{"compound": "amorphous InGaZnO4", "system": "In atom (neighbours O at 2.08, 2.17, 2.18, 2.19 and 2.22 Å; nearest metal Zn at 2.92 Å; 2.35 Å from the defect) at an O vacancy (charge +1; the missing O was bonded to 2 In, 1 Ga and 1 Zn; nearest metals Ga at 1.7 Å, In at 2.4 Å, Zn at 2.6 Å, In at 2.8 Å and Zn at 3.2 Å)", "method": "r²SCAN", "remark": "a learned potential made the glass; this form is never the stable one in HSE06", "Ns↑ − Ns↓ in the atom's PAW sphere [electrons]": 0.017, "α minus β p-electron population in the atom's PAW sphere [electrons]": 0.015, "d contribution to the atomic spin moment inside the PAW sphere [electrons]": 0.006}